HISS predicts that CaGe2S3 (P-3m1) (remark: without LO-TO splitting) has a highest zone-center phonon of 294 cm-1.
PET-OMat-S+D3(BJ) (machine-learned potential) predicts that C6H11F6N2P (P21/c) (at 2 GPa) (remark: without LO-TO splitting) has a highest zone-center phonon of 3270 cm-1.
SevenNet-0 (machine-learned potential) predicts that cubic Mn4CoNi7Al4 (P-43m) (remark: without LO-TO splitting) has a highest zone-center phonon of 281 cm-1.
GGA-PBEsol predicts that tetragonal Mg4RuAg3 (P4/mmm) (remark: without LO-TO splitting) has a highest zone-center phonon of 306 cm-1.
r²SCAN gives hexagonal NpN (P63mc) (remark: doubtful; without LO-TO splitting) a highest zone-center phonon of 411 cm-1.
GGA-PBEsol gives trigonal MgP2O6 (P-31m) (remark: without LO-TO splitting) a highest zone-center phonon of 893 cm-1.
MACE-MPA-0 (machine-learned potential) gives ZrV2Ti3Ge2Si (Amm2) (remark: without LO-TO splitting) a highest zone-center phonon of 431 cm-1.
GGA-PBEsol predicts that orthorhombic SrCaMgPAs (Cmc21) (remark: without LO-TO splitting) has a highest zone-center phonon of 339 cm-1.